DFT results

the gas-phase dissociative electron attachment e⁻ + PdCp → Pd⁻ + Cp was studied in PBE0-D3(BJ)//ωB97X-D3(BJ) (remark: not checked against measurements; a structure keeps a stray imaginary mode), where its thermodynamic threshold energy at 0 K equals 1.29 eV.
the reaction MoCl3(NH2)(g) + e⁻ → MoCl3⁺(g) + NH2⁻(g) + e⁻ was studied in ωB97M-V//ωB97X-D3(BJ) (remark: not checked against measurements), where its thermodynamic threshold energy at 0 K equals 11.45 eV.
O⁻ formation from gaseous YOF by electron-induced ion-pair dissociation, leaving YF⁺ was studied in PBE0-D3(BJ)//ωB97X-D3(BJ) (remark: not checked against measurements), where its thermodynamic threshold energy at 0 K equals 11.33 eV.
Within ωB97M-V//ωB97X-D3(BJ), the gas-phase ion-pair formation e⁻ + MoCl2(OMe) → MoCl2⁻ + OCH3⁺ (rearranged) + e⁻ (remark: not checked against measurements) is found to have a thermodynamic threshold energy at 0 K of 8.61 eV.